Simulation summary

Task: estimate the r²SCAN with HSE06's shift result for melt-quenched amorphous (HfO2)0.74(MgO)0.26 (remark: a learned potential made the glass).
Answer: theoretical Tauc band gap 5.641 eV and refractive index n at λ = 633 nm 2.017